The reaction O-Hf(NEtMe)3* + Me2NNH2 → O-Hf(NEtMe)2(NHNMe2)* + HNEtMe (co-reactant's ligand exchange; following O-H* + Hf(NEtMe)4 → O-Hf(NEtMe)3* + HNEtMe; the grafted Hf is bonded to one O and one OH of the surface) on α-cristobalite SiO2(101) with 4.9 single silanols per nm² (1.63 nm² cell) was studied in RPBE//r²SCAN+rVV10 (remark: r2SCAN+rVV10 missed its lab check on barriers; a higher saddle may lie on the way; a lower path may exist), where its activation energy from the adsorbed state equals 1.79 eV, its apparent barrier referenced to separated reactants equals 1.77 eV and its activation energy of the reverse reaction starting from the adsorbed products equals 0.37 eV.